Compound  Case  Theory  Remark  Atomic charge of Al from Bader analysis [e]  Overall QTAIM (Bader) charge of the ligands [e]  Δz of the Al atom (positive outward) [Å]  Length of the shortest bond between Al and a surface atom [Å]  Number of bonds anchoring the aluminum atom to the surface that remain
clean (0001)-oriented α-Al$_2$O$_3$ slab  top Al atom (originally bonded to 3 O) carrying 3 acnac (the surface has 3 H on its O atoms; acnac = 4-iminopent-2-en-2-olate), 1.37 nm² surface cell  r2SCAN+rVV10  a state may be metastable; crowded by its periodic images  2.60  -2.64  1.28  1.93  3
amorphous AlF$_3$  top Al atom (originally bonded to 5 F) carrying 2 Me2amd (the surface has 2 F fewer; Me2amd = N,N'-dimethylacetamidinate), 1.39 nm² surface cell  r2SCAN+rVV10  one site of one small amorphous model  2.57  -1.54  0.22  1.77  2